Simulation summary

compound & case & method & remark & result \\
\hline
subsurface sulfur occupying an interstitial position in Ru(10$\bar{1}$1) & S coverage of 1.5 atoms/nm², most favorable site 2.15 to 4.3 Å beneath the surface & rev-vdW-DF2 & a host atom moved far off its site & maximum displacement of the host atoms 1.49 Å; deformation energy E$_{def}$ of the host lattice 4.01 eV \\
transition state for F diffusion into Rh(111) & the most weakly bound atom of an adsorbed layer of 5.3 F atoms/nm² (3 per cell), with the others left on the surface, between its most stable site on the surface and that 2.15 to 4.3 Å deep & rev-vdW-DF2 & - & largest shift in a host atom's position caused by all fluorine atoms in the cell 1.38 Å; host-lattice strain energy per cell due to all F atoms 5.18 eV \\
subsurface oxygen occupying an interstitial position in Pt(111) & weakest-bound of 5 O_ads per cell (10.6 nm⁻²) taken to its lowest-energy O_sub site ≤ 2.15 Å deep, the rest remaining O_ads & rev-vdW-DF2 & the layer reconstructs the surface, and other reconstructions may be lower & largest shift in a host atom's position caused by all oxygen atoms in the cell 1.66 Å; host-lattice strain energy per cell due to all O atoms 5.11 eV \\
subsurface nitrogen occupying an interstitial position in W(100) & N coverage of 1.2 atoms/nm², most favorable site at most 2.15 Å beneath the surface & rev-vdW-DF2 & - & maximum displacement of the host atoms 0.66 Å; deformation energy E$_{def}$ of the host lattice 1.64 eV \\
N at a subsurface interstitial site of Si-terminated IrSi(011) & cell axes ordered b < a < c, 5.1 atoms/nm² of N (4 per cell), weakest-bound adatom at its most stable site with depth 2.15–4.3 Å, remaining adatoms on the surface & rev-vdW-DF2 & the layer reconstructs the surface, and other reconstructions may be lower; a whole plane shifted sideways, so it may depend on the slab's size & largest shift in a host atom's position caused by all nitrogen atoms in the cell 1.33 Å; host-lattice strain energy per cell due to all N atoms 4.95 eV \\